- LiNbO3-type FeScO3 (R3c): r2SCAN+U specific heat capacity at constant volume c_V (T = 298 K) 0.643 J g⁻¹ K⁻¹
- tin(IV) iodate (P-1): r2SCAN+rVV10 specific heat capacity at constant volume c_V (T = 298 K) 0.397 J g⁻¹ K⁻¹
- YZr2F11 (Ibam): DFT-r2SCAN specific heat capacity at constant volume c_V (T = 298 K) 0.610 J g⁻¹ K⁻¹
- Sr2Mn2OSe2F2 (I4/mmm): DFT-r2SCAN specific heat capacity at constant volume c_V (T = 298 K) 0.417 J g⁻¹ K⁻¹
- YTeF (P4/nmm): r2SCAN+rVV10 specific heat capacity at constant volume c_V (T = 298 K) 0.300 J g⁻¹ K⁻¹
- Li2ZnCl4 (Pnma): DFT-r2SCAN specific heat capacity at constant volume c_V (T = 298 K) 0.734 J g⁻¹ K⁻¹
- SrNiCoF6 (P-31c): r2SCAN+U specific heat capacity at constant volume c_V (T = 298 K) 0.610 J g⁻¹ K⁻¹
- ScAl7N8 (Cm): DFT-r2SCAN specific heat capacity at constant volume c_V (T = 298 K) 0.714 J g⁻¹ K⁻¹
- ordered Mg0.5Cd0.5Se (Cm): r2SCAN+rVV10 specific heat capacity at constant volume c_V (T = 298 K) 0.318 J g⁻¹ K⁻¹
- Ge2ON2 (Cmc21): DFT-r2SCAN specific heat capacity at constant volume c_V (T = 298 K) 0.440 J g⁻¹ K⁻¹
- Tl2Sc2TeS6 (C2/m): r2SCAN+rVV10 specific heat capacity at constant volume c_V (T = 298 K) 0.312 J g⁻¹ K⁻¹
- CH2N4 (P1): r2SCAN+rVV10 specific heat capacity at constant volume c_V (T = 298 K) 0.951 J g⁻¹ K⁻¹
- Sr4SbPO (I4mm): r2SCAN+rVV10 specific heat capacity at constant volume c_V (T = 298 K) 0.317 J g⁻¹ K⁻¹
- Ba3SrCa2Te6 (C2/m): r2SCAN+rVV10 specific heat capacity at constant volume c_V (T = 298 K) 0.218 J g⁻¹ K⁻¹
- Ca3Mn2Si4O14 (C2/c): r2SCAN+U specific heat capacity at constant volume c_V (T = 298 K) 0.690 J g⁻¹ K⁻¹
- rock salt potassium bromide (Fm-3m): r2SCAN+rVV10 specific heat capacity at constant volume c_V (T = 298 K) 0.411 J g⁻¹ K⁻¹
- BaAsF5 (P-1): DFT-r2SCAN specific heat capacity at constant volume c_V (T = 298 K) 0.498 J g⁻¹ K⁻¹
- MnIn2SeS3 (P1): r2SCAN+rVV10 specific heat capacity at constant volume c_V (T = 298 K) 0.350 J g⁻¹ K⁻¹
- MgSiS3 (P21/m): r2SCAN+rVV10 specific heat capacity at constant volume c_V (T = 298 K) 0.710 J g⁻¹ K⁻¹
- Ba2AuP (Fm-3m): r2SCAN+rVV10 specific heat capacity at constant volume c_V (T = 298 K) 0.194 J g⁻¹ K⁻¹
- Ga(SO4)F (P-1): DFT-r2SCAN specific heat capacity at constant volume c_V (T = 298 K) 0.621 J g⁻¹ K⁻¹
- Ag2InBSe4 (I-4): DFT-r2SCAN specific heat capacity at constant volume c_V (T = 298 K) 0.278 J g⁻¹ K⁻¹
- BaHBr (P4/nmm): r2SCAN+rVV10 specific heat capacity at constant volume c_V (T = 298 K) 0.263 J g⁻¹ K⁻¹
- ordered Mg0.5Cd0.5Te (Pm): r2SCAN+rVV10 specific heat capacity at constant volume c_V (T = 298 K) 0.244 J g⁻¹ K⁻¹